MgCl2O8 [P-3] by vdW-DF-cx -> calculated bandgap energy 5.7 eV
NaBiO2 [Cc] by HSE06+D3 -> calculated bandgap energy 2.2 eV
Bi2MgTiO6 [P21/c] by HSE06 -> calculated bandgap energy 3.4 eV
TaZnO3F [P2_1] by HSE06 -> calculated bandgap energy 5.3 eV
Cd3LiCsS4 [R3m] by HSE06 -> calculated bandgap energy 2.4 eV
ZnBa2P2 [Ibam] by HSE06 -> calculated bandgap energy 1.3 eV
Gd3GaBr3 [Pm-3m] by r2SCAN -> calculated bandgap energy 0.0 eV
BeNaP [P6_3/mmc] by HSE06 -> calculated bandgap energy 2.2 eV
ZrO2 [Pbcn] by PBE -> calculated bandgap energy 4.2 eV; vs lab value: ZrO2 (phase not stated): band gap = 5.8 eV
TaAgS2 [P6_3mc] by HSE06 -> calculated bandgap energy 0.1 eV
SnInPN4 [I-4] by HSE06 -> calculated bandgap energy 2.6 eV
rocksalt LaSb [Fm-3m] by HSE06 with spin-orbit coupling -> calculated bandgap energy 0.0 eV; vs lab value: band gap = 0 eV (NaCl type, a metal, no gap)